Calculated properties

At the DFT (r2SCAN) level, CdAs2 [I4122] (-1.6% biaxial strain in the (100) plane) shows a volume of 25 Å³/atom.